DFT results

AsGa₄In₂NP₄ (P1); MACE-MPA-0+D3(BJ) (machine-learned potential); mean atomic volume 20.4 Å³ per atom